Within DFT-PBEsol, TiMoN (space group Pmn2₁, no. 31) is found to have a K_0 of 270 GPa.

Li₂Al₂SeTe₃ (space group P3m1, no. 156) (fixed In₂Al₂SeTe₃ cell) was studied in hybrid DFT (HSE06), where its calculated bandgap energy equals 0.2 eV.

CdGa2SiAs4 (space group I-42m) was studied in DFT (LDA), where its wavenumber of the lowest-lying optical phonon at the Brillouin zone centre (negative if imaginary) equals 60.52 cm⁻¹.

Within DFT (r2SCAN), RhAl5 (space group I4/mcm) is found to have an atomic volume of 16 Å³ per atom.

Within DFT-PBEsol, SrLaKSSe₂ (space group Cmcm, no. 63) is found to have a wavenumber of the lowest-lying optical phonon at the Brillouin zone centre (negative if imaginary) of 33.92 cm⁻¹, a mean high-frequency relative permittivity of 2.834 and a n_∞ (orientational average) of 1.683.

Within DFT-PBEsol, TiHfCN (space group Pmm2, no. 25) is found to have a heat of formation of -0.9 eV per atom.

Within OFR2, InAl₂ (space group R3̄m, no. 166) is found to have an electronic DOS in a window of about ±0.2 eV centered on the Fermi energy of 0.374 states/eV per atom.

Within hybrid DFT (HSE06), Y₂ScCu₃O₆ (space group C2/m, no. 12) is found to have a calculated bandgap energy of 3.8 eV.